{"formula": "bare CoSi2(111), ending in a Si-Co-Si trilayer", "case": "Br atom (in Br3Ti; bonded to Ti) of reacted TiBr4 (split into Br3Ti (on Co and Si) and Br (on Co and Si)), coverage 0.91 per nm²", "xc": "r²SCAN ΔSCF on r²SCAN+rVV10 geometries", "remark": "its lab check passed, but had no case like this; other products may be lower", "BE(Br 3d5/2) relative to the Fermi edge with single-line experimental calibration [eV]": 68.04}
{"formula": "isolated W adatom on Mo(110) whose top layer contains Ta at a fraction of 1/4", "xc": "RPBE", "remark": "the same calculation in r2SCAN+rVV10 missed its lab check on metal adatoms; the added element's arrangement is assumed", "adatom binding energy relative to the free atom (negative = bound) [eV]": -6.120}
{"formula": "EtCp–SiI2 bond breaking, cyclo[C(CH2CH3)(SiI2)CHCHCHCH]* → (EtCp)* + SiI2*, on Ni/Si-terminated NiSi (010) (lattice parameters b < a < c)", "xc": "RPBE//rev-vdW-DF2", "remark": "a lower path, on which other bonds change too, may exist; may include a sideways shift of the top layer, which this method favours; only an estimate, as no saddle converged", "transition-state energy relative to the adsorbed reactant [eV]": 1.07}
{"formula": "H3O⁺-assisted Si–O bond scission by HF in the titanium silicate cluster SiF3-OTi(OH)3 in water", "case": "with 3 extra water molecules treated explicitly, 1 mol L⁻¹ preassembled etchant, via an associative pathway", "xc": "ωB97M-V/C-PCM//B3LYP-D4", "remark": "this method missed its lab check; the metal has fewer neighbors than in many solids, so may react far more easily than its film; the metal may hold too few waters; forms with a further bridge, which can be much lower, were left out", "maximum Gibbs energy rise from the reactants or any on- or off-path minimum to a later transition state at 25 °C [kJ mol⁻¹]": 37.7, "log10 of the pseudo-first-order Eyring rate constant per bond in s⁻¹ at 25 °C and 1 mol/L preassociated etchant": 6.2}
{"formula": "diamond-cubic Ge", "sg": "Fd-3m", "case": "Mo on Ge's site, in its lowest form at each charge", "xc": "r2SCAN meta-GGA", "remark": "the spin is unsure", "relaxation volume ΔV_rel of the -1 charge state, Fermi energy at the valence band edge [Å³]": 4.0, "relaxation volume for q = -1, EF at the CBM [Å³]": -3.4, "(dE_f/dε_∥)_min over orientations, (001) biaxial strain, tension positive, q = -1, EF = E_VBM [meV/%]": -33, "largest (most positive) strain derivative of the formation energy among defect orientations, (001) biaxial tension, charge state -1, Fermi level at the valence band maximum [meV/%]": -5, "minimum ∂E_form/∂ε over orientations, uniaxial tension along [110] with lateral relaxation, charge state -1, Fermi level at Ev [meV/%]": -16, "max. dE_f/dε over orientations (uniaxial stress ∥ [110], tensile ε > 0, q = -1, EF = E_VBM) [meV/%]": -2}
{"formula": "monoclinic Ga2O3", "case": "Cr(Ga) defect, charge +3, on the Ga site with 4 O at 1.84 to 1.87 Å, atom: Ga with 4 O at 1.81 to 1.98 Å, 3.1 Å from the defect", "xc": "r²SCAN ΔSCF", "remark": "such values missed their lab check, which had only other elements", "Ga 2p BE shift referenced to the same crystallographic site in the pristine host [eV]": 1.35, "Ga 2p XPS chemical shift vs. the mean of all gallium sites in the defect-free crystal [eV]": 1.40, "initial-state component of the gallium 2p XPS chemical shift, referenced to the same crystallographic site in the defect-free host [eV]": 1.45, "screening contribution to the Ga 2p binding-energy shift with respect to the corresponding site in the pristine crystal [eV]": -0.10}
{"formula": "Sn on Zn's site near the interface of amorphous Al2O3 on ZnO(11-20)", "case": "z = 2.3 Å into ZnO, with z = 0 at interface 1", "xc": "TASK", "remark": "one site in one model; the same calculation in HSE06 missed its lab check", "thermodynamic charge-state transition energy (+2/0) from the valence band top of ZnO [eV]": 1.82}
{"formula": "Al 4-atom cluster supported on TiN(111) with a complete F layer occupying the next layer of N sites", "case": "non-reacted adsorption configuration", "xc": "r²SCAN+rVV10", "remark": "this method missed its lab check; rests on an intact structure that is metastable against reacting with the surface; an idealized termination", "heaped or upright minus flat-lying energy difference [eV]": -0.06}
{"formula": "AgSbP2Se6 monolayer isostructural with monolayer CuInP2S6", "case": "P down, relaxed from a polar starting geometry", "xc": "r²SCAN+rVV10", "remark": "not checked against measurements; it has no polar well", "thickness measured from the bottom atomic plane to the top atomic plane [Å]": 3.56, "electrostatic potential offset of the upper vacuum from the lower vacuum [V]": -0.002}
{"formula": "hexagonal La2O3", "sg": "P-3m1", "case": "Hf on La's site next to Si on La's site, charge +2, at a 4-fold site of O, C1 but nearly Cs symmetry, local vibrational mode: the highest of 4 found about its light atoms, mainly a stretch of O-Si", "xc": "r2SCAN meta-GGA", "remark": "its lab check passed, but had no case like this", "isotopic shift Δν in the harmonic approximation (³⁰Si relative to ²⁸Si at the Si atom of the defect) [cm-1]": -13.8, "harmonic wavenumber shift Δν for ¹⁸O-for-¹⁶O substitution at one oxygen atom 1.64 Å from the defect's silicon [cm-1]": -20.2}
{"formula": "acid hydrolysis of the Ga–O bond in the Ga2O3 cluster model Ga(OH)F(H2O)-OGa(OH)2(H2O) by aqueous H3O⁺", "case": "3 additional explicit water molecules, 1 M etchant, hydrolysis", "xc": "LC-ωPBE-D3(BJ)/SMD//B3LYP-D4", "remark": "this method missed its lab check; the change with temperature is unreliable; the metal has fewer neighbors than in many solids, so may react far more easily than its film; the metal may hold too few waters; ωB97M-V's barriers on metals are below measured ones; forms with a further bridge, which can be much lower, were left out", "log10 of the per-bond transition state theory rate in s⁻¹ at 80 °C in 1 M etchant": 5.0, "log10 of the per-bond transition state theory rate in s⁻¹ at 160 °C in 1 M etchant": 5.8}
{"formula": "Ag", "sg": "Fm-3m", "case": "W on Ag's site", "xc": "PBEsol on r²SCAN geometries", "magnetic moment on the W atom [Bohr magnetons]": 0.71}
{"formula": "amorphous InGaZnO_x (In/Ga/Zn molar ratio 1/3/2)", "case": "O atom (bonded to 1 Ga and 3 Zn at 1.89 to 2.13 Å), melt-quench model no. 6, without defects", "xc": "LAK on r²SCAN geometries", "remark": "such values missed their lab check; a learned potential made the glass; the sign means little, as η is near 1", "¹⁷O quadrupolar coupling constant C_Q [MHz]": -2.54}
{"formula": "indium zinc oxide (amorphous, 1 In per 2 Zn)", "case": "O atom (bonded to 3 Zn at 1.87 to 1.91 Å), melt-quench model no. 6, without defects", "xc": "LAK on r²SCAN geometries", "remark": "such values missed their lab check; a learned potential made the glass", "¹⁷O quadrupolar coupling constant C_Q [MHz]": 4.70}
{"formula": "the reactant complex of the gas-phase ligand exchange Sn(CH3)3Cl + Al(CH3)3 → Sn(CH3)4 + Al(CH3)2Cl", "case": "singlet", "xc": "PBE0-D3(BJ)//ωB97X-D3(BJ)", "remark": "not checked against measurements", "enthalpy change from the free reactants at 298 K [kJ mol⁻¹]": -49.8}
{"formula": "V2AlC", "sg": "P6_3/mmc", "case": "vacancy-mediated migration of osmium, Al-site substitutional–vacancy pair, vacancy also on the Al site", "xc": "r2SCAN meta-GGA", "remark": "not checked against measurements; activation energies built on it missed their lab check", "migration energy in the (001) plane [eV]": 1.40, "maximum saddle-point energy of the dopant-moving jumps, with the lowest dopant–vacancy pair as zero [eV]": 1.40}